{"compound": "tetragonal ordered Ga0.5Al0.5P", "space_group": "P-4m2, tetragonal", "system": "neutral phosphorus monovacancy, 32-atom simulation cell", "method": "PBEsol+D3(BJ)", "remark": "doubtful", "net spin moment of the cell [μB]": 0.347, "largest spin moment on one atom [μB]": 0.034}